Calculations on SrNbNO₂ in Ima2 with r2SCAN meta-GGA yield a lowest optical phonon frequency at Γ (imaginary shown as negative) of -81.76 cm^-1.

Calculations on TiNbMoCu in F-43m ((001) plane strained biaxially by +1%, remaining dimensions unchanged) with PET-MAD-S 1.6 (machine-learned potential) yield a lowest optical phonon frequency at Γ (imaginary shown as negative) of 163.0 cm^-1.